* ScHfTi4 (P-6, No. 174): PET-OMAD-S (machine-learned potential) (remark: doubtful: the cell and its end members may not have kept one structure) ΔH_mix relative to ScTi5 (P-62m) and ScHf5 (P-62m) 20.29 meV atom⁻¹
* Tl7InS4 (P3m1, No. 156): r2SCAN m_e* 0.24 m0
* GaAuBi2 (R3m, No. 160): PBEsol lowest zone-center optical phonon frequency (negative if imaginary) 22.58 cm-1
* GaPSSe3 (P1, No. 1): HSE06 volume per atom 26.2 A^3/atom
* Rb4RuO4 (C2/m), +2.25% shear strain between [100] and [010]: PBEsol largest local magnetic moment (spin contribution) 1.028 μ_B, energy difference ΔE with respect to the unstrained lattice 0.253 meV atom⁻¹, shear stress σ_s 0.173 GPa
* CdHg3Te4 (I-42m), at 2 GPa: r2SCAN volume per atom 33.9 A^3/atom
* rock-salt ScS (Fm-3m), +1.2% uniaxial strain along [110]: LDA density of electronic states g(E) within roughly 0.2 eV on either side of the Fermi level 0.483 states/eV per atom, Fermi velocity averaged over the Fermi surface 7.743 10⁵ m/s, energy difference ΔE with respect to the unstrained lattice 1.036 meV atom⁻¹, uniaxial stress σ (positive in tension) 1.590 GPa
* ordered Mg0.75Zn0.25Te (R-3m, No. 166): TASK calculated smallest direct gap 1.377 eV